According to LDA, a sheet of As4Se3S3 (remark: doubtful) has an electron affinity of 3.61 eV.

At the PBE level, the Y2Ni2BiSb (11-20) surface (space group R3m) (t_film = 9.1 Å) shows an electron affinity of 3.43 eV.

At the PBEsol level, the TiSiC2 (11-20) surface (space group P6_3mc) (t_film = 8.0 Å) shows an electron affinity of 3.51 eV.

According to BLYP, the (100) surface of Y2ScInN4 (space group I4/mmm) (11.9 Å film) has an electron affinity of 2.94 eV.

At the PBEsol level, the CaMg2Bi2 (11-20) surface (space group P-3m1) (t_film = 7.1 Å) shows an electron affinity of 3.87 eV.

According to PBE+D3(BJ), the BaPbH6 (11-20) surface (space group R-3m) (t_film = 3.6 Å) has an electron affinity of 3.50 eV.

According to PBEsol, the α-quartz germania (0001) surface (t_film = 7.6 Å) has an electron affinity of 5.45 eV.

According to PBEsol, a free-standing 2D crystal of bismuth(III) telluride has an electron affinity of 4.45 eV.